First-principles data

monoclinic Cu₂HgSiTe₃S (Cm) was studied in r²SCAN+rVV10 and r²SCAN (remark: signs depend on the cell's orientation), where its e11 equals 0.41 C m⁻², its e12 equals 0.19 C m⁻², its e13 equals 0.17 C m⁻², its e15 equals -0.38 C m⁻², its e24 equals 0.19 C m⁻² and its e26 equals 0.03 C m⁻².
tetragonal Zn₂GeTe₄ (I-42m) was studied in r²SCAN+rVV10 and r²SCAN (remark: signs depend on the cell's orientation), where its e14 equals -0.05 C m⁻² and its e36 equals -0.05 C m⁻².
orthorhombic Ba₂ScAlSe₅ (Cmc2₁) was studied in r²SCAN+rVV10 and r²SCAN (remark: signs depend on the cell's orientation), where its e15 equals 0.05 C m⁻², its e24 equals 0.00 C m⁻², its e31 equals -0.04 C m⁻², its e32 equals 0.33 C m⁻² and its e33 equals -0.12 C m⁻².
Within r²SCAN+U and HSE06, Sr4V4O11 (Pm) (remark: signs depend on the cell's orientation) is found to have an e11 of -1.10 C m⁻², an e12 of -0.17 C m⁻², an e13 of -0.15 C m⁻², an e15 of -0.25 C m⁻², an e24 of 0.38 C m⁻² and an e26 of -0.09 C m⁻².
Within r²SCAN+rVV10 and r²SCAN, triclinic InPSe₃S (P1) (remark: signs depend on the cell's orientation) is found to have an e11 of 0.04 C m⁻², an e12 of 0.06 C m⁻², an e13 of 0.04 C m⁻², an e14 of 0.02 C m⁻², an e15 of -0.02 C m⁻² and an e16 of 0.02 C m⁻².
triclinic BaDyFe₄O₇ (P1) was studied in r²SCAN+U and HSE06 (remark: signs depend on the cell's orientation), where its e21 equals 0.53 C m⁻², its e22 equals -0.17 C m⁻², its e23 equals 0.66 C m⁻², its e24 equals -0.99 C m⁻², its e25 equals -0.72 C m⁻² and its e26 equals -0.14 C m⁻².
Within DFT (r2SCAN), orthorhombic copper germanium sulfide (Cmc2₁) (remark: signs depend on the cell's orientation) is found to have an e15 of 0.00 C m⁻², an e24 of 0.10 C m⁻², an e31 of -0.09 C m⁻², an e32 of -0.14 C m⁻² and an e33 of -0.17 C m⁻².
triclinic Gd₃Y₅O₁₂ (P1) was studied in r²SCAN and HSE06 (remark: signs depend on the cell's orientation), where its e11 equals 0.02 C m⁻², its e12 equals 0.02 C m⁻², its e13 equals 0.01 C m⁻², its e14 equals 0.00 C m⁻², its e15 equals 0.00 C m⁻² and its e16 equals 0.00 C m⁻².
monoclinic thallium molybdate (C2) was studied in DFT (r2SCAN) (remark: signs depend on the cell's orientation), where its e14 equals -0.10 C m⁻², its e16 equals -0.16 C m⁻², its e21 equals -0.31 C m⁻², its e22 equals -0.36 C m⁻², its e23 equals -0.09 C m⁻² and its e25 equals -0.21 C m⁻².
Within DFT (r2SCAN), hexagonal Ba₄Zn₃F₁₄ (P-62m) (remark: signs depend on the cell's orientation) is found to have an e11 of -0.32 C m⁻².
Within r²SCAN and HSE06, hexagonal manganese selenide (P6₃mc) (remark: signs depend on the cell's orientation) is found to have an e15 of -0.07 C m⁻², an e31 of -0.13 C m⁻² and an e33 of 0.20 C m⁻².
Within DFT (r2SCAN), ScGeSbO6 (P42nm) (remark: signs depend on the cell's orientation) is found to have an e15 of 0.13 C m⁻², an e31 of 0.05 C m⁻² and an e33 of -0.01 C m⁻².